First-principles data

Q: What does r2SCAN meta-GGA give for CoLa2 in C2/m?
A: The total magnetic moment per atom is 0.00 μB per atom.